Calculated properties

At the PBEsol on HSE06 geometries level, an Al_Hf-W_Hf pair in ordered Hf0.5Zr0.5O2 in Pc (polar orthorhombic phase, Hf and Zr in alternate (001) planes, charge 0, spin 1/2, about C1 symmetry, nucleus: Al with 6 O at 1.89 to 2.13 Å, part of the defect, 3.76 Å from the atom with the most spin) (remark: the isotropic part lacks core polarization) shows a ²⁷Al isotropic hyperfine coupling constant of -0.35 MHz and an axial part b of the aluminum-27 hyperfine interaction (A∥ = A_iso + 2b) of 0.35 MHz. According to PBEsol ΔSCF on HSE06 geometries, a Si atom (bonded to 1 O at 1.63 Å, 1 S at 1.99 Å and 2 Ge at 2.45 to 2.46 Å; bonded to the added S; 0.1 Å into the Si0.75Ge0.25 from the Si0.75Ge0.25/SiO2 interface at the channel's lower face) at a Si dangling bond (backed by two Ge and one O) with added S (charge 0; spin moment 1 μB; 0.8 Å into the amorphous SiO2 from the Si0.75Ge0.25/SiO2 interface at the channel's lower face) in a stack of HfO2/SiO2 on Si0.75Ge0.25(001) strained to Si (remark: atoms' shifts narrowly missed their lab check; one small model of the interface; the alloy is an ordered stand-in; the mean of any spin-split line; includes a move of the unpaired electrons, which photoemission may not show; the frozen core made Si's shifts 12% too large in test molecules) has a shift in the silicon 2p core-electron binding energy from its mean inside the pristine Si0.75Ge0.25 of 0.42 eV. According to HSE06 hybrid DFT, Os on Ti's site in tetragonal SrTiO3 in I4/mcm (charge +1, spin 3/2, about C1 symmetry, nucleus: Ti with 6 O at 1.87 to 2.04 Å, 3.93 Å from the atom with the most spin, mean of 3 alike) (remark: hardly checked against measurements for such a metal; some of the distortion may be the host's own) has a principal titanium-47 hyperfine parameter closest to zero of 0.57 MHz, a ⁴⁷Ti hyperfine matrix eigenvalue with the second-largest absolute value of 0.68 MHz, a principal titanium-47 hyperfine parameter of greatest magnitude of 0.70 MHz and a core spin-polarisation contribution to the ⁴⁷Ti Fermi contact term of 0.15 MHz. According to G0W0@ωB97X-D3(BJ)//ωB97X-D3(BJ), gaseous Ir(C2H4)(CO) (name: carbonyl(ethylene)iridium) (remark: not checked against measurements) has a binding energy of occupied level 13, counted from the highest, with levels of like energy grouped of 16.7 eV, a binding energy of occupied level 14, counted from the highest, with levels of like energy grouped of 18.7 eV, a binding energy of occupied level 15, counted from the highest, with levels of like energy grouped of 20.1 eV, a binding energy of occupied level 16, counted from the highest, with levels of like energy grouped of 25.1 eV and a binding energy of occupied level 17, counted from the highest, with levels of like energy grouped of 34.5 eV. According to r2SCAN ΔSCF on r2SCAN+rVV10 geometries, a surface Mg atom (bonded to 5 O, and to F of the adsorbate; level with the adsorbate-free surface's top heavy atom) beside intact adsorbed hexafluoroacetylacetone (enol) on bare MgO(100) (coverage 0.71 per nm²) (remark: its lab check passed, but had no case like this; at best metastable, as a reacted form is lower; a bond of the surface opens) has a ΔE_B(Mg 2p3/2) relative to the substrate line of 1.00 eV, an initial-state part of BE(Mg 2p3/2) − BE(substrate Mg 2p3/2) of 0.76 eV and a ΔBE_final(Mg 2p3/2) vs. substrate peak of 0.24 eV. At the r2SCAN+rVV10 level, SiMe3(NHSiMe3) adsorbed on aminated monoclinic HfO2(001), with 3.8 bridging NH2 and 3.8 bridging OH per nm² (molecular adsorption, coverage 0.95 nm⁻²) (remark: not checked against measurements; the surface is metastable, as it has a lower form) shows a binding energy to the surface (negative if bound) of -0.94 eV. At the LAK with a full core hole on r2SCAN geometries level, an O atom (neighbours In at 2.05 Å (which has 5 O), In at 2.08 Å (5 O), In at 2.12 Å (6 O)) in amorphous In-Ga oxide (In:Ga = 3:1) (defect-free, quenched sample 5, 1 eV broadening, energy scale calibrated to ZnO's measured peak) (remark: such values missed their lab check; a learned potential made the glass) shows an oxygen K-edge XAS onset (0.25 Mb cross-section threshold) of 531.59 eV, an O K-edge XAS centroid (528–548 eV) of 538.28 eV, an O K-edge XANES peak energy (peak 1 of 3) of 533.7 eV, an energy of the 2nd of 3 peaks in the O K-edge XANES of 536.1 eV and an oxygen K-edge NEXAFS peak position (3rd peak out of 3) of 540.7 eV. According to r2SCAN meta-GGA, vacancy-mediated migration of Y in Os in P6_3/mmc (substitutional on the Os site, paired with V_Os) has a Bader charge of Y in the lowest-energy configuration of 1.55 e, a m_Y, lowest-energy state of 0 μB, a ground-state relaxation volume of 4.5 Å3 and a d_min(Y-Os) in the lowest-energy configuration of 2.68 Å. At the ωB97M-V/SMD//B3LYP-D4 with no outer waters level, aqueous [Au(C2H6NO)(H2O)2]²⁺ (square planar, singlet, ligand bound by 1 alcohol O and 1 amine N; ligand, in any protonation state: ethanolamine) shows an Au IAO atomic charge of 1.45 e, an intrinsic atomic orbital charge on the ethanolamine ligand of 0.08 e, an average net charge per water ligand from IAO population analysis of 0.24 e and an IAO charge on the most positive H of 0.466 e. At the HSE06 hybrid DFT level, a Hf_Al-Mg_Al pair in theta-Al2O3 (charge +1, spin 1/2, on the Al site with 6 O at a mean 1.93 Å and the Al site with 6 O at a mean 1.93 Å, about C1 symmetry, nucleus: Hf with 6 O at 1.96 to 2.16 Å, part of the defect, 4.69 Å from the atom with the most spin) (remark: HSE06, which gave the structure, may spread the hole too far; the isotropic part lacks core polarization) shows a principal component of A(¹⁷⁷Hf) with the smallest absolute value of -0.08 MHz, a ¹⁷⁷Hf A-tensor eigenvalue of intermediate magnitude of -0.16 MHz and a hafnium-177 hyperfine interaction tensor eigenvalue farthest from zero of -0.18 MHz. At the PBE0-D4//rev-vdW-DF2 level, solid Li(hmds)(C5H13NO) (C5H13NO has SMILES COCCN(C)C) (molecular crystal, space group P21/c, 4 formula units per primitive cell, an ordered model of a disordered crystal) (remark: the same calculation in rev-vdW-DF2 missed its lab check on differences between like compounds) shows a sublimation energy at 0 K without ZPE of 101.9 kJ mol⁻¹, an estimated sublimation enthalpy ΔH_sub at 298 K (static ΔE_sub − 2RT) of 96.9 kJ mol⁻¹ and a D4 term of the sublimation energy excluding zero-point and thermal effects of 96.1 kJ mol⁻¹. According to HSE06 ΔSCF, a Si atom (bonded to 3 O at 1.61 to 1.63 Å and 1 Si at 2.33 Å; 1.2 Å from the defect's centre; 2.3 Å into the amorphous SiO2 from the interface) at an O vacancy (charge 0; 2.5 Å into the amorphous SiO2 from the interface) in a stack of SiO2 on Si(111) (remark: atoms' shifts narrowly missed their lab check; one small model of the interface; the frozen core made Si's shifts 12% too large in test molecules; includes this model's interface dipole) has a Si 2p binding energy shift with respect to the average in the interior of defect-free silicon of 2.70 eV. According to DD-r2SCAN, a Ga_Zr-Ge_Zr pair in monoclinic ZrO2 in P2_1/c (lowest-energy configuration for each charge state) (remark: not checked against measurements) has a ΔV_rel (q = -3, E_F = E_V) of 11.3 Å3, a relaxation volume ΔV_rel of the -3 charge state, Fermi energy at the conduction band edge of 10.4 Å3, a dE_f/dε_∥ ((001) biaxial strain, tension positive, charge state -3, E_F = E_VBM) of -85 meV/% and a rate of change of formation energy with axial tensile strain, stress applied along [100] only, charge -3, electron chemical potential at the valence band maximum of -162 meV/%. According to r2SCAN meta-GGA, a B_Al-Ga_Al pair in AlN (charge 0, atom: Ga with 4 N at 1.92 to 1.99 Å, part of the defect) has a ground-state q_Bader(Ga) of 1.59 e. At the r2SCAN-D4/SMD//B3LYP-D4 with no outer waters level, the aqueous conversion of [Bi(H3SiO4)(OH)(H2O)5]⁺ (distorted pentagonal bipyramidal, singlet, ligand bound by 1 O, protonated at O ×3) to [Bi(H3SiO4)(OH)(H2O)3]⁺ (square pyramidal, singlet, ligand bound by 1 O, protonated at O ×3) (balanced by liquid water; ligand, in any protonation state: silicate) (remark: not checked against measurements) shows a standard Gibbs free energy change at 25 °C of -13.9 kJ mol⁻¹. According to rev-vdW-DF2, CH3* on Ir(100) (1.19 nm² of surface per periodic cell) has an average adsorption energy per adsorbate at a coverage of 0.8 nm⁻² (negative if bound) of -2.37 eV, an average adsorption energy per adsorbate at a coverage of 3.4 nm⁻² (negative if bound) of -2.39 eV, an average adsorption energy per adsorbate at a coverage of 5.0 nm⁻² (negative if bound) of -2.40 eV, an average adsorption energy per adsorbate at a coverage of 6.7 nm⁻² (negative if bound) of -2.42 eV, an average adsorption energy per adsorbate at a coverage of 8.4 nm⁻² (negative if bound) of -2.28 eV and an average adsorption energy per adsorbate at a coverage of 10.1 nm⁻² (negative if bound) of -2.13 eV.